## freestanding (112)-oriented tetragonal ZrO2 (P42/nmc) thin film with a thickness of 8 cation layers, indexed with a = 3.6 Å, b = 3.6 Å, c = 5.2 Å, coverage of 5 H2O per 37 Å² on each surface
r2SCAN+rVV10 results
remark: not checked against measurements
parent-crystal ΔE vs. bulk monoclinic (P21/c): 60.9 meV per cation

## AlMe3 adsorbed on fluorinated hexagonal La2O3(0001), with 15.0 F per nm², associative (non-dissociative) adsorption at 0.83 nm⁻²
r2SCAN+rVV10 results
remark: not checked against measurements; one of several forms of this termination; the surface is metastable, as it has a lower form
adsorption energy with respect to half a free trimethylaluminum dimer: -0.90 eV

## InGaZnO4 [#10], N_i, Ga and Zn ordered in rows, charge +3, C1 symmetry, local vibrational mode: the 3rd highest of 3 found about its light atoms
r2SCAN meta-GGA results
remark: its lab check passed, but had no case like this; further local modes may be missing
harmonic vibrational frequency: 883 cm⁻¹
harmonic vibrational frequency with the defect's ¹⁴N replaced by ¹⁵N: 879 cm⁻¹

## interstitial O at the coincidence interface of B20 CoSi(001) with Ru(0001), 1 solute per 0.96 nm², 5:15 surface unit cell match, twist angle 11.6°, Ru strain 2.5% and -1.4%
r2SCAN meta-GGA results
remark: this method missed its lab check; an idealized interface, with no sites tried inside the Ru; may not be fully relaxed; the host has moments that may be an artifact; the interface was relaxed in a higher electronic state; the conductor would break within itself first
Rice-Wang change in work of separation per solute atom, solute on the Ru fracture surface (negative if embrittling): -2.36 eV
areal change in interface separation energy caused by the solute, solute left on the Ru surface: -0.39 J m-2

## the gas-phase dissociative ionization e⁻ + SiMe3Et → SiMe3⁺ + C2H5 + 2 e⁻
PBE0-D3(BJ)//ωB97X-D3(BJ) results
remark: not checked against measurements
0 K thermochemical threshold energy: 9.81 eV

## buckled-dimer p(2×2) phase of the clean Si0.5Ge0.5 (100) face, reaction Si2H6 → SiH2(SiH3)* + H*, cell footprint 1.22 nm²
optB88-vdW//r2SCAN+rVV10 results
remark: r2SCAN+rVV10 missed its lab check on barriers; a lower path may exist; one random arrangement of the alloy
energy barrier with respect to the adsorbed state: 0.34 eV
ETS − E(separated reactants): -0.27 eV

## amorphous HfO2 with 6.7×10¹⁴ OH/cm², reaction OH* + HCOOH → O2CH* + H2O, cell footprint 1.19 nm²
optB88-vdW//r2SCAN+rVV10 results
remark: not checked against measurements; one patch of a glass that a learned potential made
energy change of reaction from isolated reactants to adsorbed products: -1.50 eV
energy of the separated products relative to the separated reactants: -0.39 eV
desorption energy of the gaseous by-product: 1.11 eV

## amorphous SiO2 with 4.1×10¹⁴ OH/cm², reaction C4H12NSi* + NH3 → C4H14N2Si + H* at a full inhibitor layer of bis(dimethylamino)dimethylsilane (bound by SiMe2(NMe2)2 + H* → SiC4H12N* + C2H7N; 2.1 per nm²), 1.45 nm² periodic slab, gas held at 10 Pa
transition-state theory on optB88-vdW//r2SCAN+rVV10 results
remark: r2SCAN+rVV10 missed its lab check on layers' densities and losses; one patch of a glass that a learned potential made; the loss may only thin the layer; the slab has a lower form
log10 of the net turnover frequency in s⁻¹ at 150 °C, neglecting competing reactions: -9.7
log10 of the net turnover frequency in s⁻¹ at 250 °C, neglecting competing reactions: -7.8
log10 of the net turnover frequency in s⁻¹ at 350 °C, neglecting competing reactions: -6.5
log10 of the net turnover frequency in s⁻¹ at 450 °C, neglecting competing reactions: -5.6

## amorphous SiOₓ with x = 1.75 (modelled as Si40O70), reaction Si-Si + H2O → Si-OH + H-Si of one molecule with one Si-Si bond, at one 2.29 Å bond picked for a low transition state and as typical, with the attacked Si bonded to 3 O and 1 Si, and the leaving Si to 3 O and 1 Si at angles of 100°, 109° and 120° to the bond
r2SCAN+rVV10 results
remark: barely checked against measurements; the glass is a bond-switching model; other bonds change too; probably about 0.2 eV too low, to judge by coupled cluster on molecules
transition state energy ETS (referenced to the free gas and pristine glass): 1.65 eV
transition-state energy above the molecule's lowest state beside the bond: 1.47 eV

## wurtzite GaN (0001) slab model (space group P63mc, 3 cation layers, no substrate), 2×2 cell (35 Å²), adsorbed ion pairs at 3 per cell, F⁻ on the positive face, H⁺ on the negative face
r2SCAN on r2SCAN+rVV10 geometries results
remark: not checked against measurements
surface energy (mean of both faces, relative to the crystal and free HF at 0 K): 0.1 J m-2
energy with respect to bulk wurtzite (P63mc) and gas-phase HF at 0 K: 36.4 meV per cation

## amorphous In-Ga-Zn-O (In:Ga:Zn = 3:1:1), O atom (bonded to 2 In, 1 Ga and 1 Zn; 3.29 Å from the defect) at an O vacancy (charge 0; the missing O was bonded to 2 In and 1 Zn; nearest metals In at 1.7 Å, Zn at 1.8 Å, In at 1.9 Å, In at 3.3 Å and Zn at 3.3 Å)
HSE06 on r2SCAN geometries results
remark: such values missed their lab check; a learned potential made the glass; it may ionize in a larger cell; includes a lasting rearrangement of the glass
electric quadrupole coupling constant C_Q of the O-17 nucleus: -2.58 MHz

## gas-phase reaction AlH2(N(CH3)2) → AlH3 + CH3NCH2
transition-state theory on r2SCAN-D4//PBE0-D3(BJ) with Lindemann falloff results
remark: the same calculation in ωB97M-V missed its lab check on main-group rates; the saddle lies below the separated products
log10(k/s⁻¹) at 300 °C and 100 Pa N2: -0.7

## bare W(110) surface, reaction MoCl5 → MoCl5* (between the inhibitors) at a full inhibitor layer of butylamine (bound by BuNH2 → C4H10N* + ½ H2; 6.1 per nm²), less one molecule per cell,, cell footprint 1.48 nm²
optB88-vdW//r2SCAN+rVV10 results
remark: not checked against measurements; the top may be a constrained point on the way into the layer
ETS − E(separated reactants): -0.90 eV

## *CH3C(CH2)(CH3)N → *CH3C(CH3)N + *CH2 on the Si-terminated (10-12) facet of TaSi2
harmonic transition-state theory on optB88-vdW//rev-vdW-DF2 results
remark: the same calculation in rev-vdW-DF2 missed its lab check on barriers; the surface itself rearranges; the barrier may be far too high, as the path may not begin at the reactant's lowest pose
log10 of the reverse rate coefficient in s⁻¹ per surface site at 300 °C, for unit coverages of the reacting species: 2.7

## Al(C2H5)3* → Al(C2H5)2* + C2H5* on the Al/Sc-terminated Al3Sc(111) surface with 16.4 preadsorbed Al atoms/nm², 1.16 nm² of surface per periodic cell
RPBE//rev-vdW-DF2 results
TS energy vs. gas-phase reactant: -0.09 eV
ΔEa,app (covered − clean), with gas-phase reference states: -0.28 eV

## wurtzite AlN with substitutional Ca (8.33% of cations) and substitutional O (8.33% of anions), unstressed, disorder represented by a single Al44Ca4N44O4 quasirandom cell
DFT (PBEsol) results
remark: the same calculation in r2SCAN+rVV10 missed its lab check
ordinary component of the high-frequency dielectric tensor, E ⊥ c: 4.56
extraordinary component of the high-frequency dielectric tensor, E ∥ c: 4.77